Calculated properties

HgSSe2Zn2 in Cmc2_1 by DFT (PBEsol) → hole mass (harmonic mean over directions) 0.199 m_e
Cu4GeS8SiZn2 in C2, +2% uniaxial deformation along [010] by DFT (PBEsol) → hole mass (harmonic mean over directions) 0.589 m_e, energy relative to the unstrained cell 1.363 meV/atom, uniaxial stress, positive in tension 1.284 GPa
BaSn2O5 (barium tin oxide) in C2/m by DFT (r2SCAN) → hole mass (harmonic mean over directions) 4.390 m_e
orthorhombic ZnGeN2 in Pna21, +2.25% uniaxial strain along [100] by DFT (PBEsol) → hole mass (harmonic mean over directions) 0.514 m_e, energy relative to the unstrained cell 4.438 meV/atom, uniaxial stress, positive in tension 5.891 GPa
cubic strontium tin oxide by HSE03 (remark: doubtful) → hole mass (harmonic mean over directions) 1.007 m_e
C6H6N2O4Se in Cc by rVV10 (remark: doubtful) → hole mass (harmonic mean over directions) 2.716 m_e
La3CuZrS7 (lanthanum copper zirconium sulfide) in P6_3 by DFT (PBEsol) → hole mass (harmonic mean over directions) 1.161 m_e
Mg5SeTe4 in I-4 by PBEsol+D3 → hole mass (harmonic mean over directions) 0.450 m_e
C6H3Cl2NO2 in P2_1/m by rVV10 (remark: doubtful) → hole mass (harmonic mean over directions) 4.135 m_e
B4CCl6O in R3m, applied [0001]–[11-20] shear of +1.5% by rVV10 (remark: doubtful: the result may have an error that comes from the set-up or the analysis) → hole mass (harmonic mean over directions) 5.546 m_e
CdMg4Se3Te2 in Cm by AM05 → hole mass (harmonic mean over directions) 0.590 m_e
Tl2SnCl6 in Fm-3m, +0.75% biaxial strain in the (001) plane by DFT (PBEsol) (remark: doubtful) → hole mass (harmonic mean over directions) 1.441 m_e
CN2OSe2 in P212121, at 2 GPa by r2SCAN+D3(BJ) → hole mass (harmonic mean over directions) 2.423 m_e
KGaPbS4 (potassium gallium lead sulfide) in I-4 by PBEsol+D3(BJ) (remark: doubtful) → hole mass (harmonic mean over directions) 1.978 m_e
BaF2Li2S2Sr in P4mm by DFT (PBEsol) → hole mass (harmonic mean over directions) 0.966 m_e
Ba2CaLi4P4Sr in C2/m by DFT (r2SCAN) → hole mass (harmonic mean over directions) 0.291 m_e
bromine(V) fluoride in Cmc2_1 by OFR2 (remark: doubtful) → hole mass (harmonic mean over directions) 2.527 m_e
Ag3AsS4 in Pmn21, +2% biaxial strain in the (100) plane by DFT (PBEsol) (remark: doubtful: the gap is so narrow that the bands may be inverted) → hole mass (harmonic mean over directions) 0.873 m_e
Br2O4Pb2SnTe in Amm2, +1.2% equibiaxial strain in (100) by r2SCAN+SOC → hole mass (harmonic mean over directions) 1.193 m_e, energy relative to the unstrained cell 1.645 meV/atom, mean in-plane stress, positive in tension 1.046 GPa
C18H16S2 in P2_1/c by SCC-DFTB+LJ (tight binding) (remark: doubtful) → hole mass (harmonic mean over directions) 5.536 m_e
La2YCu3O6 (lanthanum yttrium copper oxide) in C2/m, +1.5% equibiaxial strain in (001) by DFT (r2SCAN) (remark: doubtful) → hole mass (harmonic mean over directions) 1.935 m_e
ZrMoWO8 (zirconium molybdenum tungsten oxide) in Cm, +0.75% uniaxial deformation along [010] by GLLB-SC (remark: doubtful) → hole mass (harmonic mean over directions) 2.522 m_e
B3BaCa3LiN6 in R-3m by DFT (PBEsol) → hole mass (harmonic mean over directions) 0.797 m_e
double perovskite La2LiO6Ta, under 12 GPa pressure by hybrid DFT (HSE06) (remark: doubtful) → hole mass (harmonic mean over directions) 1.330 m_e
MgZnHg4S6 (magnesium zinc mercury sulfide) in Cm by DFT (PBEsol) → hole mass (harmonic mean over directions) 0.139 m_e
CaRuO4 (calcium ruthenium oxide) in I4_1/amd, -1% equibiaxial strain in (001) by DFT (PBEsol) → hole mass (harmonic mean over directions) 2.878 m_e, largest spin moment on one atom 0.975 μB, energy relative to the unstrained cell 1.552 meV/atom, mean in-plane stress, positive in tension -1.426 GPa
KAl2TaO6 (potassium aluminum tantalum oxide) in R-3 by DFT (r2SCAN) (remark: doubtful) → hole mass (harmonic mean over directions) 1.988 m_e
Ta2MoO8 (tantalum molybdenum oxide) in Cmm2, applied [010]–[001] shear of +4.5% by DFT (r2SCAN) (remark: doubtful: the cells may differ in a second way, such as a distortion that only some of them made, so their differences needn't come from the stated change) → hole mass (harmonic mean over directions) 2.414 m_e, energy relative to the unstrained cell 4.223 meV/atom
C6H12Te2 in P-1 by rVV10 → hole mass (harmonic mean over directions) 2.923 m_e
carbon dioxide in Pnma, under 2 GPa pressure by DFT (LDA) → hole mass (harmonic mean over directions) 3.481 m_e
BeSb2 (beryllium antimonide) in P2_1/c, under 5 GPa pressure by DFT (r2SCAN) → hole mass (harmonic mean over directions) 0.242 m_e
BaSr2ZnTe4 in P2/m by DFT (r2SCAN) → hole mass (harmonic mean over directions) 0.358 m_e